Computed values

As measured, Cu1 Li3 O3 (P42/mnm) has a density of 3.17 g/cm³ (Li3AuO3 type, powder). We ran r2SCAN+U on Cu1 Li3 O3 in No. 136 and found that its density is 3.29 g/cm³ and its energy above competing phases is -32 meV/atom.
We ran DFT (r2SCAN) on Ca4 O5 Zn1 in No. 87 and found that its density is 3.92 g/cm³, its energy above competing phases is 65 meV/atom and its cohesive energy is 5.24 eV/atom.
When K2LiInAs2 in Cmce is calculated with DFT (r2SCAN), the density is 3.61 g/cm³, the energy above competing phases is -73 meV/atom and the cohesive energy is 2.63 eV/atom.
When SnSe (Pnma) is measured, the density is 6.18 g/cm³ (orthorhombic distorted rock salt, 300 K) and the cohesive energy is 619 kJ/mol (heats of formation). When alpha-SnSe is calculated with r2SCAN+rVV10, the density is 6.04 g/cm³, the energy above competing phases is -91 meV/atom and the cohesive energy is 3.56 eV/atom.
When Al1 Co3 O6 in No. 146 is calculated with r2SCAN+U, the density is 5.85 g/cm³ and the energy above competing phases is 43 meV/atom.
We ran r2SCAN+rVV10 on Ga3 S4 in No. 215 and found that its density is 3.64 g/cm³, its energy above competing phases is 176 meV/atom, its cohesive energy is 3.69 eV/atom and its states at Fermi level is 0.37 per eV per atom.
We ran DFT (r2SCAN) on Ho2 Mn1 Si2 in No. 12 and found that its density is 7.42 g/cm³, its energy above competing phases is -8 meV/atom and its states at Fermi level is 0.15 per eV per atom.
We ran r2SCAN+U on Pb3Mn5V2O16 in P-3m1 and found that its density is 6.43 g/cm³ and its energy above competing phases is -7 meV/atom.
We ran DFT (r2SCAN) on Ga1 Na1 P1 in No. 164 and found that its density is 2.83 g/cm³, its energy above competing phases is 94 meV/atom, its cohesive energy is 2.85 eV/atom and its states at Fermi level is 0.03 per eV per atom.
We ran DFT (r2SCAN) on Ca1 Hf3 N4 in No. 194 and found that its density is 10.71 g/cm³, its energy above competing phases is 25 meV/atom, its cohesive energy is 6.89 eV/atom and its states at Fermi level is 0.19 per eV per atom.
When Ir3S8 in R-3 is calculated with DFT (r2SCAN), the density is 7.53 g/cm³, the energy above competing phases is -13 meV/atom and the cohesive energy is 4.53 eV/atom.
We ran DFT (r2SCAN) on C1 Ca1 La1 in No. 160 and found that its density is 3.75 g/cm³, its energy above competing phases is 90 meV/atom, its cohesive energy is 4.65 eV/atom and its states at Fermi level is 0.40 per eV per atom.
When Dy2 Mn12 P7 in No. 174 is calculated with DFT (r2SCAN), the density is 6.75 g/cm³, the energy above competing phases is -15 meV/atom and the states at Fermi level is 0.53 per eV per atom.
When Mn6 Sm1 Sn6 in No. 191 is calculated with DFT (r2SCAN), the density is 7.63 g/cm³, the energy above competing phases is 7 meV/atom and the states at Fermi level is 0.55 per eV per atom.
We ran r2SCAN+U on Li3 Ni5 O10 in No. 1 and found that its density is 4.76 g/cm³ and its energy above competing phases is 40 meV/atom.
When Al16 Rh7 Ti6 in No. 225 is calculated with DFT (r2SCAN), the density is 5.47 g/cm³, the energy above competing phases is 19 meV/atom, the cohesive energy is 5.07 eV/atom and the states at Fermi level is 0.54 per eV per atom.